Q: What does r²SCAN give for zinc on the copper site in CsCu3O2 (space group No. 164) (1 of 18 replaced)?
A: The total spin magnetic moment of the cell is 1 μB and the largest on-site spin moment is 0.168 μB.

Task: estimate the PBEsol result for ScNaNbVO7 (space group No. 1).
Answer: average volume per atom 13.9 Å3/atom

Task: estimate the r2SCAN+SOC result for the (010) surface of Pt5Sn (space group No. 65) (slab thickness = 11.9 Å).
Answer: surface formation energy 1.91 J m-2

Q: What does LDA give for Ga2CrAlO6 (space group No. 146)?
A: The calculated band gap is 1.84 eV.